First-principles data

| Compound | Space group | System | Theory | Remark | Result |
|---|---|---|---|---|---|
| CdZnSn2O6 | R3 | +1% biaxial strain in the (10-10) plane | DFT (PBEsol) | - | lattice parameter c 14.56 Å; ρ 6.880 g cm⁻³; nearest-neighbor distance averaged over all atoms 2.068 Å; shortest Sn nearest-neighbour distance 2.042 Å; maximum first-shell bond length around tin 2.151 Å; ε_⊥ (normal to the (10-10) plane) -0.875 % |
| SiGe3O8 | C2 | +1% uniaxial strain along [100] | DFT (r2SCAN) | - | harmonic average of the effective mass of holes over crystal directions 2.743 m0; strain-induced change in total energy 0.177 meV/atom; axial stress under uniaxial loading (tensile positive) 0.394 GPa |
| Hg2Zn2S3Se | P3m1 | - | DFT (LDA) | doubtful: it includes the strain energy of another functional's geometry | E_f -0.51 eV per atom |
| zinc-blende SnC | F-43m | - | PET-OMat-S (machine-learned potential) | - | Voigt–Reuss–Hill shear modulus 87.69 GPa; Young's modulus E in the Hill approximation 211.1 GPa; elastic tensor component C11 198.8 GPa; elastic tensor component C12 78.88 GPa; elastic tensor component C44 113.2 GPa |
| WS3 | P6/mmm | at 2 GPa | DFT (r2SCAN) | - | DOS near E_F (about ±0.4 eV) 0.480 states/eV per atom |
| ZrPtSi | P4222 | +1% uniaxial strain along [100], other dimensions held | DFT (PBE) | - | DOS near E_F (about ±0.4 eV) 0.663 states/eV per atom |
| BaNiOSe | Cmcm | -1% uniaxial strain along [100] | DFT (PBE) | - | a-axis lattice constant 4.064 Å; length of lattice vector b 12.92 Å; lattice parameter c 6.228 Å; ρ 5.911 g cm⁻³; nearest-neighbor distance averaged over all atoms 2.281 Å; shortest Se nearest-neighbour distance 2.342 Å |
| In3Al2BAs6 | Cm | - | DFT (PBE) | - | ρ 4.844 g cm⁻³; nearest-neighbor distance averaged over all atoms 2.403 Å; a-axis lattice constant 21.52 Å; length of lattice vector b 4.073 Å; lattice parameter c 6.716 Å; conventional unit cell angle β 90.05 degrees |
| PdAu3 | P-6m2 | - | DFT (LDA) | - | elastic tensor component C13 140.5 GPa; elastic tensor component C33 279.9 GPa; elastic tensor component C44 24.45 GPa; polycrystalline Poisson's ratio ν (Hill average) 0.412; v_L (polycrystal) 3.700 km s⁻¹; speed of sound (shear waves, polycrystal) 1.433 km s⁻¹ |
| Ni4Si3Ge | Pm | -1.2% biaxial strain in the (010) plane | DFT (PBEsol) | - | a-axis lattice constant 5.118 Å; length of lattice vector b 3.414 Å; lattice parameter c 5.518 Å; ρ 6.746 g cm⁻³; nearest-neighbor distance averaged over all atoms 2.274 Å; shortest Ge nearest-neighbour distance 2.318 Å |
| SnGeSi2O8 | Imm2 | at 10 GPa | DFT (PBE) | - | harmonic average of the effective mass of holes over crystal directions 1.290 m0 |
| Cd2SeTe | R3m | - | DFT (PBE) | - | mean atomic volume 33.0 Å3/atom |